First-principles data

transition-state theory on r2SCAN+rVV10 run on bare W(110), reaction CH3O3S* → CH3O2S* + O* at a full inhibitor layer of methanesulfonic acid (bound by MeSO3H → CH3SO3* + ½ H2; 6.1 per nm²), 1.48 nm² cell (remark: this method missed its lab check on layers' densities and losses; the products may lie far above their lowest places) finished: common logarithm of the rate coefficient for the reverse process (per second) at 250 °C = -9.8
transition-state theory on r2SCAN+rVV10 run on clean (0001) surface of ruthenium, reaction HfCp(NMe2)3 → C11H22HfN3* + H* (by C-H scission; HfCp(NMe2)3 = (cyclopentadienyl)tris(dimethylamido)hafnium) at a full inhibitor layer of 1,3-dimethylimidazol-2-ylidene (bound by IMe → C5H7N2* + ½ H2; 3.8 per nm²), less one molecule per cell,, 1.57 nm² supercell, gas pressure 10 Pa (remark: not checked against measurements; a product has no bond to the surface, and might desorb; with estimated vibrations) finished: common logarithm of the rate coefficient for the reverse process (per second) at 250 °C = 8.9
transition-state theory on optB88-vdW//r2SCAN+rVV10 run on OH-functionalized 4H-SiC(0001) with one group on each top-layer Si atom, reaction O-H* + RuO4 → O-RuO3(OH)*, 0.98 nm² supercell, gas pressure 10 Pa (remark: r2SCAN+rVV10 missed its lab check on sticking probabilities; a higher saddle may lie on the way; on the hexagonally stacked one of this polytype's two terraces; the path was followed in a higher electronic state) finished: common logarithm of the rate coefficient for the reverse process (per second) at 250 °C = 11.1
transition-state theory on optB88-vdW//r2SCAN+rVV10 run on non-crystalline Al2O3 with an areal fluorine density of 7.2 atoms nm⁻², reaction MoO2Cl2 → MoO2Cl* + Cl* at a full inhibitor layer of aniline (bound by aniline → aniline*; 0.9 per nm²), 1.11 nm² supercell, gas pressure 10 Pa (remark: not checked against measurements; from a constrained structure, not a true saddle; in the adsorbed product the ligand only bridges to the surface; one patch of a glass that a learned potential made; the constraint may raise the top; the slab has a lower form; with estimated vibrations) finished: common logarithm of the rate coefficient for the reverse process (per second) at 400 °C = 11.2